DFT results

1. spinel cadmium indium selenide: HSE06 hybrid DFT calculated band gap 1.14 eV; vs experimental value: CdIn2Se4 (α, P-42m): band gap = 1.55 eV (indirect, photoconductivity)
2. NaHg [No. 65]: DFT (PBEsol) net moment 0.00 μB/atom